DFT results

Compound & Symmetry & System & Theory & Result \\
\hline
BaHfFe$_{2}$Si$_{2}$ & P4mm, tetragonal & (100) biaxial strain, ε$_{∥}$ = +1.6%, ε$_{⊥}$ = 0 & PBE & mean distance to the nearest neighbour 2.542 Å; shortest distance from Fe to its first shell of neighbours 2.314 Å; longest distance from Fe to its first shell of neighbours 2.823 Å \\
W$_{2}$S$_{3}$Te & Imm2, orthorhombic & (010) biaxial strain, ε$_{∥}$ = +1.6%, ε$_{⊥}$ = 0 & PBE+D3(BJ) & mean distance to the nearest neighbour 2.468 Å; shortest distance from S to its first shell of neighbours 2.401 Å; longest distance from S to its first shell of neighbours 2.438 Å \\